Relaxed structures from a DFT study of the reaction B-O-H* + GaMe3 → B-O-GaMe2* + CH4 (next cycle's ligand exchange; following O-H* + BCl3 → O-BCl2* + HCl and then O-BCl2* + H2O → O-BCl(OH)* + HCl and then O-BCl(OH)* + H2O → O-B(OH)2* + HCl; the grafted B is bonded to one O of the surface) on α-cristobalite SiO2(101) with 4.9 single silanols per nm²

They can include metastable forms, forms that only their symmetry keeps from distorting, and reference structures, such as a clean host or a free molecule. Many lattices were held, and may come from another functional. Learned potentials proposed many of the starting structures, and made any amorphous part.

A slab (1 B, 2 C, 1 Ga, 22 H, 66 O and 32 Si atoms), relaxed in r2SCAN+rVV10 with the first 40 atoms held:
124
Lattice="12.8567 0 0 -2.0524 12.6918 0 0 0 27.5" pbc="T T F"
H 7.08 2.814 6
H 3.353 5.987 6
H -0.375 9.16 6
H 8.755 12.333 6
H 1.73 0.184 6.474
H 10.859 3.357 6.474
H 7.132 6.53 6.474
H 3.405 9.703 6.474
O 5.86 1.102 7.332
O 2.133 4.275 7.332
O 11.262 7.448 7.332
O 7.535 10.621 7.332
Si 6.589 2.542 7.355
Si 2.862 5.715 7.355
Si -0.866 8.888 7.355
Si 8.264 12.061 7.355
Si 2.254 0.294 7.843
O 9.266 0.518 7.774
Si 11.383 3.467 7.843
O 5.539 3.691 7.774
Si 7.656 6.64 7.843
O 1.812 6.864 7.774
Si 3.929 9.813 7.843
O 10.942 10.037 7.774
O 0 2.816 7.898
O 9.129 5.989 7.898
O 5.402 9.162 7.898
O 1.675 12.335 7.898
Si 5.232 0.017 8.345
O 2.383 1.84 8.29
Si 1.505 3.19 8.345
O 11.512 5.013 8.29
Si 10.634 6.363 8.345
O 7.785 8.186 8.29
Si 6.907 9.536 8.345
O 4.058 11.358 8.29
O 7.806 2.577 8.414
O 4.078 5.75 8.414
O 0.351 8.923 8.414
O 9.48 12.096 8.414
Si 9.111 1.723 8.846
Si 10.772 11.236 8.849
O 10.41 2.68 8.864
Si 5.378 4.892 8.856
O 6.68 5.849 8.865
Si 1.648 8.066 8.852
O 2.955 9.018 8.869
O -0.771 12.182 8.87
O 5.26 0.617 9.845
O 1.559 3.831 9.822
O 10.691 7.013 9.817
O 6.898 10.164 9.84
O 8.959 1.151 10.348
O 10.491 10.657 10.329
O 5.195 4.313 10.353
O 1.425 7.501 10.351
O 0.216 2.064 11.21
O 9.232 5.311 11.172
Si 4.642 0.34 11.308
Si 0.936 3.515 11.272
Si 10.028 6.718 11.251
O 5.532 8.469 11.3
Si 6.315 9.887 11.319
O 1.841 11.591 11.297
O -0.138 4.669 11.629
O 9.004 7.907 11.611
O 3.614 1.523 11.679
Si 11.063 10.791 11.834
O 5.308 11.074 11.767
Si 9.499 1.384 11.858
Si 5.695 4.483 11.886
Si 1.929 7.627 11.882
O -0.324 10.122 11.865
O 3.415 7.027 12.033
O 10.96 0.751 12.094
O 7.185 3.887 12.083
O 9.605 2.945 12.245
Si 8.722 4.294 12.333
O 5.795 6.043 12.302
Si 1.153 10.545 12.329
O -1.614 12.335 12.266
O 5.832 0.363 12.41
Si 12.52 1.057 12.362
O 2.098 3.554 12.391
O 11.189 6.694 12.377
Si 4.941 7.41 12.382
O 2.025 9.174 12.372
O 7.509 9.904 12.404
O 8.449 0.627 12.818
Si 3.395 2.673 12.812
O 4.683 3.661 12.836
Si -0.367 5.811 12.754
O 0.918 6.795 12.832
Si 8.803 9.012 12.778
O 10.086 9.997 12.848
Si 5.156 12.305 12.803
O -0.099 1.749 13.816
O 8.928 5.016 13.783
O 1.111 11.213 13.8
O 4.985 8.068 13.869
H 0.808 1.702 14.162
O 3.038 2.024 14.242
H 6.43 2.298 14.249
H 9.822 4.95 14.151
O -0.733 5.115 14.18
O 8.482 8.283 14.192
H -0.367 4.238 14.347
H 8.716 7.349 14.266
H 5.849 8.176 14.285
O 5.065 11.794 14.366
H 2.815 9.541 14.484
H 4.486 11.004 14.541
H 3.562 1.258 14.6
B 2.149 11.426 14.687
O 3.014 10.356 14.962
O 2.4 12.625 15.211
C 6.653 2.156 15.307
H 7.713 2.364 15.471
Ga 6.193 0.364 15.9
H 6.071 2.892 15.867
H 4.226 10.975 17.358
C 4.554 12.008 17.483
H 5.628 12.018 17.684
H 4.044 12.424 18.356

A slab (1 B, 2 C, 1 Ga, 22 H, 66 O and 32 Si atoms), relaxed in r2SCAN+rVV10 with the first 40 atoms held:
124
Lattice="12.8567 0 0 -2.0524 12.6918 0 0 0 27.5" pbc="T T F"
H 7.08 2.814 6
H 3.353 5.987 6
H -0.375 9.16 6
H 8.755 12.333 6
H 1.73 0.184 6.474
H 10.859 3.357 6.474
H 7.132 6.53 6.474
H 3.405 9.703 6.474
O 5.86 1.102 7.332
O 2.133 4.275 7.332
O 11.262 7.448 7.332
O 7.535 10.621 7.332
Si 6.589 2.542 7.355
Si 2.862 5.715 7.355
Si -0.866 8.888 7.355
Si 8.264 12.061 7.355
Si 2.254 0.294 7.843
O 9.266 0.518 7.774
Si 11.383 3.467 7.843
O 5.539 3.691 7.774
Si 7.656 6.64 7.843
O 1.812 6.864 7.774
Si 3.929 9.813 7.843
O 10.942 10.037 7.774
O 0 2.816 7.898
O 9.129 5.989 7.898
O 5.402 9.162 7.898
O 1.675 12.335 7.898
Si 5.232 0.017 8.345
O 2.383 1.84 8.29
Si 1.505 3.19 8.345
O 11.512 5.013 8.29
Si 10.634 6.363 8.345
O 7.785 8.186 8.29
Si 6.907 9.536 8.345
O 4.058 11.358 8.29
O 7.806 2.577 8.414
O 4.078 5.75 8.414
O 0.351 8.923 8.414
O 9.48 12.096 8.414
Si 9.111 1.724 8.846
Si 5.372 4.891 8.85
O 10.409 2.681 8.866
O 6.681 5.841 8.868
Si 1.651 8.067 8.851
O 2.956 9.02 8.868
Si 10.774 11.237 8.85
O -0.771 12.183 8.869
O 5.273 0.624 9.842
O 1.559 3.839 9.818
O 10.69 6.97 9.839
O 6.912 10.166 9.838
O 8.955 1.155 10.349
O 5.127 4.302 10.332
O 10.507 10.661 10.335
O 1.451 7.507 10.353
O 0.231 2.067 11.203
Si 4.661 0.325 11.303
Si 0.95 3.518 11.274
O 9.256 5.305 11.282
Si 10.079 6.698 11.304
O 5.613 8.409 11.279
Si 6.346 9.85 11.314
O 1.861 11.578 11.268
O 3.63 1.494 11.695
O -0.118 4.667 11.654
O 9.068 7.903 11.655
Si 5.686 4.431 11.843
Si 11.09 10.803 11.837
O 5.299 11.001 11.771
Si 9.5 1.357 11.86
O 7.164 3.78 11.92
Si 1.975 7.636 11.877
O -0.3 10.129 11.872
O 3.464 7.037 12.021
O 10.973 0.748 12.07
O 9.565 2.905 12.311
Si 8.656 4.241 12.336
O 5.826 5.981 12.287
Si 1.184 10.547 12.319
O -1.59 12.349 12.264
O 5.856 0.325 12.402
Si 12.529 1.063 12.351
O 2.126 3.541 12.378
O 11.245 6.673 12.42
Si 5.002 7.367 12.368
O 2.065 9.184 12.368
O 7.54 9.899 12.397
O 8.477 0.546 12.806
Si 3.406 2.652 12.817
O 4.709 3.622 12.841
Si -0.293 5.803 12.801
O 0.971 6.816 12.83
Si 8.841 9.027 12.794
Si 5.169 12.246 12.79
O 10.116 10.021 12.861
O -0.124 1.761 13.808
O 8.699 4.969 13.794
O 1.157 11.237 13.782
O 5.081 8.027 13.853
H 0.778 1.746 14.167
H 5.959 8.133 14.242
O 8.497 8.331 14.221
O 3.045 2.015 14.251
H 6.447 2.362 14.275
H -0.515 4.17 14.3
O -0.459 5.132 14.26
H 8.872 7.457 14.38
O 5.081 11.744 14.359
H 8.372 4.454 14.54
H 2.792 9.533 14.519
H 4.501 10.957 14.543
H 3.578 1.256 14.607
B 2.186 11.436 14.682
O 3.015 10.347 14.988
H 7.943 2.114 15.213
O 2.462 12.638 15.192
C 6.849 2.111 15.258
Ga 6.268 0.342 15.857
H 6.522 2.871 15.973
H 4.278 11.001 17.376
C 4.602 12.038 17.48
H 5.67 12.054 17.707
H 4.069 12.477 18.327

A slab (1 B, 2 C, 1 Ga, 22 H, 66 O and 32 Si atoms), relaxed in r2SCAN+rVV10 with the first 40 atoms held:
124
Lattice="12.8567 0 0 -2.0524 12.6918 0 0 0 27.5" pbc="T T F"
H 7.08 2.814 6
H 3.353 5.987 6
H -0.375 9.16 6
H 8.755 12.333 6
H 1.73 0.184 6.474
H 10.859 3.357 6.474
H 7.132 6.53 6.474
H 3.405 9.703 6.474
O 5.86 1.102 7.332
O 2.133 4.275 7.332
O 11.262 7.448 7.332
O 7.535 10.621 7.332
Si 6.589 2.542 7.355
Si 2.862 5.715 7.355
Si -0.866 8.888 7.355
Si 8.264 12.061 7.355
Si 2.254 0.294 7.843
O 9.266 0.518 7.774
Si 11.383 3.467 7.843
O 5.539 3.691 7.774
Si 7.656 6.64 7.843
O 1.812 6.864 7.774
Si 3.929 9.813 7.843
O 10.942 10.037 7.774
O 0 2.816 7.898
O 9.129 5.989 7.898
O 5.402 9.162 7.898
O 1.675 12.335 7.898
Si 5.232 0.017 8.345
O 2.383 1.84 8.29
Si 1.505 3.19 8.345
O 11.512 5.013 8.29
Si 10.634 6.363 8.345
O 7.785 8.186 8.29
Si 6.907 9.536 8.345
O 4.058 11.358 8.29
O 7.806 2.577 8.414
O 4.078 5.75 8.414
O 0.351 8.923 8.414
O 9.48 12.096 8.414
Si 9.111 1.723 8.847
Si 10.773 11.236 8.849
O 10.41 2.68 8.864
Si 5.378 4.892 8.856
O 6.68 5.849 8.865
Si 1.648 8.066 8.852
O 2.956 9.018 8.87
O -0.771 12.182 8.87
O 5.261 0.618 9.844
O 1.557 3.831 9.823
O 10.69 7.013 9.817
O 6.899 10.165 9.84
O 8.959 1.148 10.348
O 10.495 10.653 10.327
O 5.193 4.313 10.353
O 1.427 7.502 10.351
O 0.217 2.066 11.214
O 9.236 5.308 11.176
Si 4.645 0.341 11.309
Si 0.937 3.516 11.275
Si 10.03 6.717 11.252
O 5.539 8.465 11.299
Si 6.318 9.885 11.319
O 1.845 11.592 11.298
O -0.135 4.671 11.635
O 9.005 7.904 11.617
O 3.617 1.522 11.681
Si 11.069 10.789 11.832
O 5.308 11.068 11.77
Si 9.502 1.379 11.857
Si 5.697 4.481 11.885
Si 1.934 7.629 11.88
O -0.318 10.121 11.865
O 3.42 7.026 12.027
O 10.962 0.746 12.092
O 7.187 3.883 12.078
O 9.607 2.94 12.245
Si 8.724 4.288 12.333
O 5.799 6.04 12.304
Si 1.159 10.545 12.33
O -1.608 12.334 12.26
O 5.838 0.364 12.408
Si 12.523 1.053 12.362
O 2.102 3.555 12.391
O 11.191 6.696 12.377
Si 4.945 7.407 12.381
O 2.033 9.175 12.371
O 7.514 9.907 12.402
O 8.454 0.62 12.818
Si 3.398 2.673 12.814
O 4.686 3.661 12.838
Si -0.363 5.816 12.756
O 0.923 6.798 12.831
Si 8.807 9.015 12.779
O 10.093 9.996 12.846
Si 5.159 12.301 12.803
O -0.098 1.735 13.821
O 8.926 5.007 13.785
O 1.118 11.211 13.802
O 4.985 8.065 13.868
H 0.809 1.69 14.164
O 3.04 2.025 14.244
H 6.477 2.307 14.239
H 9.817 4.935 14.158
O -0.731 5.132 14.187
O 8.485 8.294 14.197
H 8.731 7.365 14.282
H 5.848 8.167 14.289
H -0.333 4.276 14.383
O 5.066 11.796 14.367
H 2.811 9.541 14.504
H 4.491 11.005 14.546
H 3.565 1.26 14.602
B 2.153 11.427 14.692
O 3.012 10.357 14.979
O 2.403 12.629 15.211
C 6.655 2.171 15.307
H 7.705 2.391 15.515
H 6.043 2.904 15.839
Ga 6.197 0.377 15.895
H 4.311 10.979 17.335
C 4.572 12.028 17.48
H 5.637 12.1 17.711
H 4.014 12.403 18.341

A slab (1 B, 2 C, 1 Ga, 22 H, 66 O and 32 Si atoms), relaxed in r2SCAN+rVV10 with the first 40 atoms held:
124
Lattice="12.8567 0 0 -2.0524 12.6918 0 0 0 27.5" pbc="T T F"
H 7.08 2.814 6
H 3.353 5.987 6
H -0.375 9.16 6
H 8.755 12.333 6
H 1.73 0.184 6.474
H 10.859 3.357 6.474
H 7.132 6.53 6.474
H 3.405 9.703 6.474
O 5.86 1.102 7.332
O 2.133 4.275 7.332
O 11.262 7.448 7.332
O 7.535 10.621 7.332
Si 6.589 2.542 7.355
Si 2.862 5.715 7.355
Si -0.866 8.888 7.355
Si 8.264 12.061 7.355
Si 2.254 0.294 7.843
O 9.266 0.518 7.774
Si 11.383 3.467 7.843
O 5.539 3.691 7.774
Si 7.656 6.64 7.843
O 1.812 6.864 7.774
Si 3.929 9.813 7.843
O 10.942 10.037 7.774
O 0 2.816 7.898
O 9.129 5.989 7.898
O 5.402 9.162 7.898
O 1.675 12.335 7.898
Si 5.232 0.017 8.345
O 2.383 1.84 8.29
Si 1.505 3.19 8.345
O 11.512 5.013 8.29
Si 10.634 6.363 8.345
O 7.785 8.186 8.29
Si 6.907 9.536 8.345
O 4.058 11.358 8.29
O 7.806 2.577 8.414
O 4.078 5.75 8.414
O 0.351 8.923 8.414
O 9.48 12.096 8.414
Si 9.109 1.72 8.854
O 10.409 2.678 8.865
Si 5.377 4.892 8.858
O 6.681 5.847 8.866
Si 1.65 8.066 8.853
O 2.955 9.02 8.868
Si 10.775 11.238 8.85
O -0.772 12.187 8.868
O 5.232 0.636 9.84
O 1.53 3.846 9.813
O 10.667 7.007 9.823
O 6.945 10.171 9.824
O 10.53 10.662 10.339
O 8.943 1.151 10.357
O 5.185 4.332 10.363
O 1.452 7.503 10.357
O 0.132 2.134 11.229
O 9.202 5.334 11.219
O 5.471 8.51 11.232
Si 4.6 0.402 11.309
Si 0.877 3.574 11.256
Si 9.99 6.748 11.258
Si 6.266 9.924 11.259
O 1.759 11.673 11.302
O -0.176 4.757 11.59
O 8.967 7.95 11.594
O 5.257 11.14 11.577
O 3.593 1.609 11.674
Si 9.422 1.367 11.892
Si 5.659 4.532 11.902
Si 1.918 7.685 11.897
Si 11.04 10.841 11.863
O -0.349 10.188 12.011
O 7.137 3.93 12.137
O 3.399 7.091 12.132
O 10.899 0.774 12.154
O 9.52 2.934 12.275
O 5.776 6.101 12.291
O 2.023 9.241 12.33
O -1.663 12.397 12.266
O 5.782 0.404 12.414
Si 12.459 1.113 12.382
O 2.047 3.639 12.362
Si 8.683 4.308 12.37
O 11.144 6.753 12.394
Si 4.942 7.479 12.372
O 7.418 9.932 12.396
Si 1.164 10.611 12.369
Si -0.396 5.876 12.741
Si 8.736 9.063 12.749
O 8.369 0.578 12.829
Si 3.337 2.757 12.801
O 0.877 6.873 12.835
O 10.009 10.059 12.839
Si 5.067 12.247 12.75
O 4.626 3.743 12.863
O -0.131 1.806 13.833
O 8.908 5.016 13.826
O 5.137 8.198 13.831
O 1.23 11.264 13.835
H 0.797 1.811 14.128
O 2.905 2.134 14.221
H 9.815 4.968 14.164
O -0.741 5.149 14.159
H 6.043 8.182 14.176
O 8.391 8.324 14.161
H 4.942 10.536 14.18
O 4.873 11.499 14.176
H -0.382 4.263 14.296
H 8.701 7.415 14.263
H 3.396 1.388 14.665
B 1.894 11.581 14.981
O 4.049 0.139 15.462
H 2.454 9.704 15.479
O 2.462 10.609 15.804
H 6.903 1.373 16.329
H 5.35 12.39 16.53
C 6.823 0.502 16.985
Ga 2.915 12.662 17.114
H 7.243 0.747 17.962
H 0.908 11.604 18.229
C 1.644 12.344 18.546
H 3.167 0.581 18.774
H 2.131 11.998 19.459
